r2SCAN+rVV10 predicts that C18H12B2O4 in P21212 has a 2p orbital population per C atom (occupied states) of 2.8, a C 2p-band center vs. VBM (occupied states) of -4.67 eV, a 1s orbital population per H atom (occupied states) of 0.7, a H 1s-band center vs. VBM (occupied states) of -5.73 eV, a 2p orbital population per B atom (occupied states) of 1.3 and a B 2p-band center vs. VBM (occupied states) of -5.43 eV.